* trigonal CaPdTeO6 (P-31c, trigonal): r²SCANh magnetic moment per atom 0.00 μB per atom